DFT results

Compound  Space group  Case  Method  Remark  avg. Fermi velocity v_F [10⁵ m/s]
trigonal AgAlCu  P3m1  +2.25% [1-100]/[11-20] shear strain  LDA  -  9.372
rhombohedral AsBGaSb  R3m  -  GGA-PBEsol  -  9.107
hexagonal HfN2Ti  P-6m2  -  GGA-PBE  doubtful  4.036
cubic AuIn3  Fm-3m  lattice parameters set to In3Ga values  GGA-PBE  doubtful  10.95